Simulation summary

Bi substituting for Pt (site 5 of 5) in Pt5Se9Te [P1] (1 in 10) was studied in DFT (LDA), where its density of states within about 0.4 eV of the Fermi level equals 0.271 states/eV per atom. Ti3Cu2Ga [P4/mmm] was studied in DFT-r2SCAN, where its density of states within about 0.4 eV of the Fermi level equals 0.978 states/eV per atom. Ca-site Y (15-fold site) in Ca₃Cu₈Ga₃ [P1̄] (1 in every 6 substituted) was studied in DFT-PBEsol, where its density of states within about 0.4 eV of the Fermi level equals 0.437 states/eV per atom. Ag-site Mg in TiMo₅IrAg [Pmm2] (1 in every 4 substituted) was studied in r²SCAN+SOC, where its density of states within about 0.4 eV of the Fermi level equals 0.917 states/eV per atom.